[PBEsol, harmonic] LiBeSb (lithium beryllium antimonide) [#186], element: Sb: DFT-PBEsol per-axis ⟨u²⟩^(1/2) of Sb at T = 298 K = 0.079 angstrom